r2SCAN run on PtCu5 intermetallic in #12 finished: D(EF) = 0.330 states/eV per atom
RPBE run on TaMo in Cmmm finished: D(EF) = 0.721 states/eV per atom